Calculated properties

formula & space group & method & lowest Γ-point phonon frequency excluding acoustic modes (imaginary reported as negative) [1/cm] \\
\hline
Rh$_2$AuGe & P4/mmm, No. 123 & PET-OMat-S (machine-learned potential) & 15.01 \\